Compound  System  Theory  Remark  Result
bare ZnS(110) (zinc-blende phase)  etch step F2(g) → F (on 1 S) + F (on 1 Zn) (F2 breaking its F-F bond), 1.22 nm² cell  r²SCAN+rVV10  not checked against measurements; no saddle was found  activation energy referenced to the starting configuration of the path 0.00 eV
single H atom with free-standing divacancy-containing graphene  -  RPBE-D3(0) on r²SCAN+rVV10 geometries  barely checked against measurements; bonds of the sheet break open  relative energy at the most stable site, ½ H2 reference 0.25 eV; energy of the deepest site relative to adsorption on the pristine sheet -1.20 eV
Ge(111), with one H on each top Ge atom  etch step (*Ge)SiCl3 + Cl(g) → *Ge• + SiCl4(g) (Cl• breaking the last Si-Ge back bond, from the Si side), 1.25 nm² cell  HSE06-D3(BJ)//r²SCAN+rVV10  not checked against measurements; its electronic state is in doubt; the gas has taken charge in one state, which semilocal DFT tends to put too low; without the halogen atom's spin-orbit coupling  adsorption energy before reaction (negative if bound) -0.24 eV
amorphous oxide of Ga and Zn in the atomic ratio 5:1  O atom (bonded to 2 Ga and 1 Zn at 1.83 to 1.92 Å), defect-free, quenched sample 8  r2SCAN  such values missed their lab check; a learned potential made the glass  oxygen-17 quadrupolar coupling C_Q 5.42 MHz; asymmetry ηQ of the quadrupole coupling tensor 0.32